Simulation summary

Crystal; Symmetry; System; Functional; Density of states within about 0.4 eV of the Fermi level [states/eV per atom]
SiSbTe3; #8; Cm order with 33% unlike pairs; r2SCAN+rVV10; 0.399
Ga7N2As3Sb2; #160; at 2 GPa; GGA-PBEsol; 0.159